First-principles data

GGA-PBEsol predicts that the (111) surface of Cs2BiF6 in Fm-3m (5.4 Å film) has a workfunction of 5.53 eV.
GGA-PBEsol gives Rb2NiBi2 in Cmcm a maximum site-projected spin moment of 0.076 Bohr magnetons.
GGA-PBEsol gives the (11-20) surface of Mg2InN in P63/mmc (6.4 Å film) (remark: doubtful: the cells may differ in a second way, such as a distortion that only some of them made, so their differences needn't come from the stated change) a specific surface energy of 1.16 J m⁻².
PET-OMat-S (machine-learned potential) predicts that Sc2SSe2 in Immm has a bulk modulus of 54 GPa.
GGA-PBEsol gives Pd3Au3Ga2 in P-62m a formation energy per atom of -0.38 eV atom⁻¹.
HSE predicts that the neutral nickel vacancy (V_Ni) (site 2 of 2) in Ni3Se4O10Cl2 in C2/m (38-atom simulation cell, with respect to the elemental phases) (remark: not the ground state) has a defect formation enthalpy ΔHf of 6.94 eV.
r2SCAN+D3(BJ)-ATM gives the neutral nitrogen vacancy (V_N) (next to 2 Al and 2 In) in ordered In0.2Al0.8N in Imm2 (50-atom simulation cell, with respect to the elemental phases) (remark: doubtful: it includes the strain energy of another functional's geometry) a defect formation enthalpy ΔHf of 3.53 eV.
r2SCAN+rVV10 predicts that the (110) surface of HfNiGe in F-43m (10.2 Å film) has a specific surface energy of 2.63 J m⁻².